compound, space group, system, theory, remark, result
MnCu₂Al Heusler alloy, "Fm-3m, cubic", "Si_{Al}, doped with 25% silicon", LDA, -, total spin magnetic moment of the cell 13.17 Bohr magnetons; maximum local spin moment 3.042 Bohr magnetons
MgMn₂O₄, "Fddd, orthorhombic", "Pt_{Mn}, on 1 of 8 sublattice sites", MS-PBEl, -, total spin magnetic moment of the cell 3 Bohr magnetons; maximum local spin moment 3.642 Bohr magnetons
HgZn₇S₄Te₄, "P3m1, trigonal", "As_{Te} (site 4 of 4), on 1 of 12 sublattice sites", HSE06, doubtful, total spin magnetic moment of the cell 0.000 Bohr magnetons; maximum local spin moment 0.123 Bohr magnetons
SrAlSiN3, P21, "neutral Al-on-Sr antisite, 48-atom cell", mBJ, -, total spin magnetic moment of the cell 1 Bohr magnetons; maximum local spin moment 0.164 Bohr magnetons
Cs₆OTe₂, "Fm-3m, cubic", "As_{Te}, doped with 12.5% arsenic", r2SCAN, -, total spin magnetic moment of the cell 1 Bohr magnetons; maximum local spin moment 0.807 Bohr magnetons
Mg2ZnO3, I4/mmm, "P substituting for O (next to 2 Mg and 4 Zn), 1 in 15", PBEsol0, doubtful, total spin magnetic moment of the cell 0.000 Bohr magnetons; maximum local spin moment 0.001 Bohr magnetons
CoPd₃, "P4/mmm, tetragonal", "Ag_{Pd} (next to 12 Pd), on 1 of 24 sublattice sites", PBEsol, doubtful, total spin magnetic moment of the cell 23.12 Bohr magnetons
K2NaTlI4, P2/m, "Te substituting for I (next to 3 K, 2 Na and 1 Tl), 1 in 16", r2SCAN, -, total spin magnetic moment of the cell 1 Bohr magnetons; maximum local spin moment 0.429 Bohr magnetons
SrCaU₂O₈, "P2/m, monoclinic", "V_{U}⁰ (site 1 of 2), 24-atom simulation cell", PBEsol, -, total spin magnetic moment of the cell 2.001 Bohr magnetons; maximum local spin moment 0.705 Bohr magnetons
wolframite-type MgWO4, P2/c, "Re substituting for Mg, 1 in 4", r2SCAN, -, total spin magnetic moment of the cell 1 Bohr magnetons
LuSb₂O₄Cl, "P4/mmm, tetragonal", "V_{Cl}⁰, 32-atom simulation cell", r2SCAN, doubtful, total spin magnetic moment of the cell 0.060 Bohr magnetons; maximum local spin moment 0.001 Bohr magnetons
Cd4Al6O12S, I-43m, "neutral Cd vacancy, 46-atom cell", r2SCAN, -, total spin magnetic moment of the cell 2 Bohr magnetons; maximum local spin moment 0.680 Bohr magnetons